Simulation summary

Crystal  Symmetry  Case  Functional  Remark  Result
SiMe3Cl adsorbed on bare Re(0001)  -  coverage 0.95 per nm², reacted: split into SiC3H9 (on Re) and Cl (on Re), 1 Si-Cl bond opened  vdW-DF2  the same calculation in r2SCAN+rVV10 missed its lab check; other products may be lower  ΔE_ads, reactive, from the gas phase (exothermic < 0) -0.67 eV
single Li atom on unsupported pristine trigonal-prismatic (1H) monolayer WSe2 at 6% equibiaxial tensile strain  -  where it lands  r²SCAN+rVV10  -  Bader charge of Li 0.90 e; minimum Li–Se separation 2.52 Å; minimum Li–W separation 3.02 Å
cubic aluminium antimonide  F-43m, #216  aluminum-site calcium, in the growth that favours it most, with chemical potentials relative to the elements of -2.25 eV for Ca and -0.48 eV for Al  r²SCAN+rVV10 with HSE06 band edges  not converged with the cell's size; not checked against measurements  defect formation energy at the valence band maximum (q = +1) 2.20 eV
bilayer of a-ZrO2 on top of a-Al2O3  -  Zr atom (bonded to 7 O at 2.06 to 2.28 Å; 3.3 Å from the defect's centre; 4.9 Å into the amorphous ZrO2 from the other interface) at interstitial H (charge +1; 5.1 Å into the amorphous ZrO2 from the interface) in a stack  HSE06 ΔSCF  atoms' shifts narrowly missed their lab check; one small model of the interface; includes a wider rearrangement of the stack  ΔE_B(Zr 3d) relative to the same atom in the defect-free system 0.06 eV
the gas-phase oxidative addition Ru(chd)(CO)2 + GeH4 → RuH(GeH3)(chd)(CO)2  -  chd: 1,3-cyclohexadiene  PW6B95-D3(BJ)//ωB97X-D3(BJ)  the same calculation in ωB97M-V missed its lab check on transition metals' reaction enthalpies; a species has a lower, rearranged form  molar reaction enthalpy Δ_rH at T = 298 K -96.4 kJ/mol
gaseous SiF4(thf)  -  name: tetrafluoro(tetrahydrofuran)silicon  binary-encounter-Bethe (BEB) theory on G0W0 levels//ωB97X-D3(BJ)  not checked against measurements  total cross section for ionization by electron impact at 12 eV 0.0444 Å²; total cross section for ionization by electron impact at 15 eV 0.746 Å²; total cross section for ionization by electron impact at 20 eV 3.75 Å²; total cross section for ionization by electron impact at 30 eV 9.77 Å²; total cross section for ionization by electron impact at 50 eV 15.8 Å²; total cross section for ionization by electron impact at 70 eV 17.9 Å²
bare (110)-oriented RuAl surface  -  ordered monolayer of the alcohol C18H38O (R-OH → RO* + ½ H2, R = octadecyl), 5.32 molecules per nm², 2 per cell  rev-vdW-DF2  this kind of calculation missed its lab check; r2SCAN+rVV10's magnetism here may be an artefact  film thickness from the topmost atom of the uncoated substrate to the topmost atom of the monolayer, ignoring hydrogen 21.7 Å
rhombohedral lanthanum aluminium oxide  R-3c, #167  defect pair of aluminum-site magnesium and hydrogen at an interstitial site, charge -2, C1 symmetry, local vibrational mode: the 3rd highest of 3  PBEsol at r²SCAN's lattice  may depend on the cell's size and k-points  harmonic frequency 1089 1/cm